First-principles data

HSE run on wurtzite GaN, iridium interstitial, charge +2, spin 1/2, about Cs symmetry, nucleus: Ga with 4 N at 1.89 to 2.12 Å and 1 Ir at 2.54 Å, 2.54 Å from the atom with the most spin (remark: this charge is never the stable one) finished: quadrupole coupling eQVzz/h of ⁶⁹Ga = 53.9 MHz, field-gradient asymmetry η = 0.31, net spin on the atom (in its Voronoi cell) = 0.001 electrons, net s spin on the atom (in its PAW sphere) = -0.003 electrons, net p spin on the atom (in its PAW sphere) = -0.005 electrons, net d spin on the atom (in its PAW sphere) = 0.007 electrons